Calculated properties

| Crystal | Space group | Method | Electron effective mass mn* (density of states) [mₑ] | Effective conduction band density of states (300 K) [cm⁻³] | Energy separation to the next conduction band [eV] | Valence-band hole effective mass [mₑ] | Density of states effective mass of holes [mₑ] | Effective valence band density of states (300 K) [cm⁻³] |
|---|---|---|---|---|---|---|---|---|
| monoclinic Mg(ClO4)2·2H2O | C2/m | r2SCAN+rVV10 | 0.58 | 1.1e+19 | 1.42 | 7.1 | 11 | 9.3e+20 |